{"formula": "F-43m CdTe containing 4.5×10²⁰ cm⁻³ of Sb_Te defects (3.12% of Te sites)", "case": "ordered neutral dopants, r2SCAN+rVV10 lattice parameters of the pristine host, spin-orbit coupling neglected", "xc": "HSE06 on r2SCAN geometries", "remark": "not checked against measurements", "rigid-band EV − EF of the undoped host at the same hole density [eV]": 0.131, "N(EF) of the undoped host with rigid bands at the same hole concentration [per eV per cm³]": 5.2e+21}
{"formula": "F-43m CdTe containing 9.0×10²⁰ cm⁻³ of P_Te defects (6.25% of Te sites)", "case": "ordered neutral dopants, r2SCAN+rVV10 lattice parameters of the pristine host, spin-orbit coupling neglected", "xc": "r2SCAN meta-GGA", "remark": "not checked against measurements", "rigid-band EV − EF of the undoped host at the same hole density [eV]": 0.198, "N(EF) of the undoped host with rigid bands at the same hole concentration [per eV per cm³]": 7.1e+21}